According to r²SCAN+rVV10, CdAs2O6 (P-31m) has a Debye-averaged speed of sound of 3.76 km/s, a max. P-wave velocity V$_P$ over all directions of 7.72 km/s, a minimum acoustic velocity v$_{min}$ over all propagation directions of 2.74 km/s, an acoustic impedance Z (polycrystal) of 39.2 MRayl and a Cahill's glass limit of the phonon thermal conductivity at 300 K of 1.24 W m⁻¹ K⁻¹. At the DFT (r2SCAN) level, SrTa2O6 (P4/mmm) shows a Debye-averaged speed of sound of 4.06 km/s, a max. P-wave velocity V$_P$ over all directions of 7.87 km/s, a minimum acoustic velocity v$_{min}$ over all propagation directions of 2.87 km/s, an acoustic impedance Z (polycrystal) of 50.9 MRayl and a Cahill's glass limit of the phonon thermal conductivity at 300 K of 1.15 W m⁻¹ K⁻¹. According to DFT (PBE), NiAs-type titanium monoselenide (P6$_3$/mmc) (remark: metallic, and in good metals electrons carry most of the heat) has a Debye-averaged speed of sound of 3.61 km/s, a max. P-wave velocity V$_P$ over all directions of 6.72 km/s, a minimum acoustic velocity v$_{min}$ over all propagation directions of 2.51 km/s, an acoustic impedance Z (polycrystal) of 35.4 MRayl and a Cahill's glass limit of the phonon thermal conductivity at 300 K of 0.92 W m⁻¹ K⁻¹. At the DFT (PBEsol) level, TaNbN (Pca2$_1$) (remark: metallic, and in good metals electrons carry most of the heat) shows a Debye-averaged speed of sound of 3.97 km/s, a max. P-wave velocity V$_P$ over all directions of 6.50 km/s, a minimum acoustic velocity v$_{min}$ over all propagation directions of 3.31 km/s, an acoustic impedance Z (polycrystal) of 77.5 MRayl and a Cahill's glass limit of the phonon thermal conductivity at 300 K of 1.13 W m⁻¹ K⁻¹.